DFT results

According to PET-OMAD-S (machine-learned potential), La3NTeSe (P21/m) has a formation energy from the elements of -1.53 eV atom⁻¹. According to r²SCAN, K5RbBr6 (Cm) has a formation energy from the elements of -2.05 eV atom⁻¹. At the HSE06 level, IrAl6Si2 (P-62m) (remark: doubtful: it includes the strain energy of another functional's geometry) shows a formation energy from the elements of -0.33 eV atom⁻¹. According to PBEsol, BaCaCuO3 (C2/m) has a formation energy from the elements of -2.13 eV atom⁻¹.